## cubic perovskite SrTiO3, at 6 GPa
TASK results
remark: doubtful
hole conductivity effective mass (directional harmonic mean): 1.157 m_e